HSE06+D3 run on Al2CTe (I-42d) finished: calculated band gap = 1.3 eV